DFT results

Formula; Symmetry; Functional; Result
tetragonal MnPd3Cu4; I4/mmm, no. 139; r²SCAN; "shortest Pd–Cu distance 2.60 angstrom; shortest Mn–Cu distance 2.63 angstrom"
triclinic C13H14N4O3S; P-1, no. 2; r2SCAN+rVV10; "shortest H–N distance 1.02 angstrom; shortest C–H distance 1.08 angstrom; shortest C–O distance 1.24 angstrom; shortest C–N distance 1.32 angstrom; C–C nearest-neighbor distance 1.38 angstrom; shortest O–S distance 1.45 angstrom"
monoclinic CsLiAs; C2/m, no. 12; r2SCAN+rVV10; "shortest Li–As distance 2.56 angstrom; shortest Cs–Li distance 3.22 angstrom"
Ca2VWO6; C2/m; r2SCAN+U; "shortest W–O distance 1.93 angstrom; shortest V–O distance 2.05 angstrom; shortest Ca–O distance 2.32 angstrom"
cubic LaScNi4; F-43m, no. 216; r²SCAN; "Ni–Ni nearest-neighbor distance 2.48 angstrom; shortest La–Ni distance 2.94 angstrom; shortest Sc–Ni distance 2.94 angstrom"
rhombohedral BaNi4Sb2; R-3m, no. 166; r²SCAN; "Ni–Ni nearest-neighbor distance 2.41 angstrom; shortest Ni–Sb distance 2.50 angstrom; shortest Ba–Sb distance 3.45 angstrom"
triclinic RbNaInI6; P1, no. 1; r2SCAN+rVV10; "shortest In–I distance 2.72 angstrom; shortest Na–I distance 3.09 angstrom; shortest Rb–I distance 3.76 angstrom"
triclinic SrIn2UBr8; P-1, no. 2; r2SCAN+U; "shortest U–Br distance 2.73 angstrom; shortest In–Br distance 3.00 angstrom; shortest Sr–Br distance 3.00 angstrom"
hexagonal CsNpO2(CO3); P63/mmc, no. 194; r²SCAN; "shortest C–O distance 1.28 angstrom; shortest Np–O distance 1.82 angstrom; shortest Cs–O distance 3.20 angstrom"
C7H13O8N; P1; r2SCAN+rVV10; "shortest H–O distance 0.97 angstrom; shortest H–N distance 1.03 angstrom; shortest C–H distance 1.08 angstrom; shortest C–O distance 1.22 angstrom"
YCo5P3; Cmcm; r²SCAN; "shortest Co–P distance 2.11 angstrom; shortest Y–P distance 3.00 angstrom"
orthorhombic Y2In3Ge; Pmm2, no. 25; r²SCAN; "shortest In–Ge distance 2.64 angstrom; In–In nearest-neighbor distance 2.75 angstrom; shortest Y–Ge distance 3.13 angstrom; shortest Y–In distance 3.17 angstrom"
hexagonal NdNi4B; P6/mmm, no. 191; r²SCAN; "shortest Ni–B distance 2.04 angstrom; Ni–Ni nearest-neighbor distance 2.49 angstrom; shortest Nd–Ni distance 2.89 angstrom"
monoclinic Ba4PoSeI2; P2/m, no. 10; r2SCAN+rVV10; "shortest Ba–Se distance 3.27 angstrom; shortest Ba–Po distance 3.44 angstrom; shortest Ba–I distance 3.48 angstrom"
rhombohedral ordered CsMg0.5Zn1.5F6; R-3m, no. 166; r²SCAN; "shortest Zn–F distance 1.91 angstrom; shortest Mg–F distance 1.98 angstrom; shortest Cs–F distance 3.13 angstrom"
hexagonal Y3Mg3Ir2Cu; P-62m, no. 189; r²SCAN; "shortest Mg–Cu distance 2.68 angstrom; shortest Mg–Ir distance 2.82 angstrom; shortest Y–Ir distance 2.97 angstrom"
rhombohedral NaSr3Mg8; R3m, no. 160; r²SCAN; "Mg–Mg nearest-neighbor distance 3.17 angstrom; shortest Sr–Mg distance 3.68 angstrom; shortest Na–Mg distance 3.70 angstrom"
cubic VMnFeIr; F-43m, no. 216; r²SCAN; "shortest Mn–Fe distance 2.57 angstrom; shortest V–Fe distance 2.57 angstrom; shortest V–Ir distance 2.57 angstrom"
tetragonal ZnNiGeO4; P4122, no. 91; r2SCAN+U; "shortest Ge–O distance 1.86 angstrom; shortest Zn–O distance 1.95 angstrom; shortest Ni–O distance 2.03 angstrom"
monoclinic SrRhPdBi2; P21/m, no. 11; r2SCAN+rVV10; "shortest Rh–Bi distance 2.66 angstrom; shortest Pd–Bi distance 2.73 angstrom; shortest Sr–Pd distance 3.22 angstrom"
SrCaCuO3; Imm2; r2SCAN+U; "shortest Cu–O distance 1.93 angstrom; shortest Ca–O distance 2.39 angstrom; shortest Sr–O distance 2.42 angstrom"
Ba6Nd2Ti4O17; P63/mmc; r²SCAN; "shortest Ti–O distance 1.77 angstrom; shortest Nd–O distance 2.30 angstrom; shortest Ba–O distance 2.48 angstrom"
monoclinic RbCO2F; P21/m, no. 11; r²SCAN; "shortest C–O distance 1.22 angstrom; shortest C–F distance 1.48 angstrom; shortest Rb–O distance 2.88 angstrom"
monoclinic AgSeBr4; C2/c, no. 15; r2SCAN+rVV10; "shortest Se–Br distance 2.46 angstrom; shortest Ag–Br distance 2.78 angstrom"